o-HfO<sub>2</sub> (No. 29), (Si<sub>Hf</sub>–Sr<sub>Hf</sub>) defect complex by PBE0 (remark: some electrons of Si_Hf–Sr_Hf(-4) may be the host's own) => association energy (> 0 is attractive) for (Si<sub>Hf</sub>-Sr<sub>Hf</sub>)′′′′ formed from Si<sub>Hf</sub>′′ + Sr<sub>Hf</sub>′′ -0.10 eV
monoclinic ZrO2 (P21/c), Mg on Zr's site next to Sr on Zr's site by PBE0 (remark: the host may rearrange around Mg_Zr–Sr_Zr(-2)) => association energy (> 0 is attractive) for (Mg<sub>Zr</sub>-Sr<sub>Zr</sub>)′′ formed from Mg<sub>Zr</sub><sup>×</sup> + Sr<sub>Zr</sub>′′ 1.22 eV